{"compound": "Li2CeS3", "space_group": "C2/c", "method": "DFT-r2SCAN", "atomic volume [Å³ per atom]": 20.2}
{"compound": "ZnSbI", "space_group": "Cmcm", "method": "r²SCAN+rVV10", "atomic volume [Å³ per atom]": 33.6}
{"compound": "Rb3KSb2O5", "space_group": "Cm", "method": "DFT-r2SCAN", "atomic volume [Å³ per atom]": 23.3}
{"compound": "RbZnBr3", "space_group": "Cmc21", "method": "r²SCAN+rVV10", "atomic volume [Å³ per atom]": 32.1}